crystal	system	theory	remark	out-of-plane IR intensity per cell [km/mol]
alpha-cristobalite SiO2 (101) surface carrying 4.9 × 10¹⁴ single silanols/cm²	band of the bend of OH bonded to Si (mixed with the Si-O stretch of OH bonded to Si; motion of the slab's own bonds; the higher in wavenumber of 2 such; one mode per cell) at the reacting site before the step Ga-O-H* + HfCl4 → Ga-O-HfCl3* + HCl (earlier: GaMe3 binds at O-H and loses Me as CH4, then H2O replaces the grafted group's Me with OH, releasing CH4 (twice)), cell area 1.6 nm²	rev-vdW-DF2	not checked against measurements	290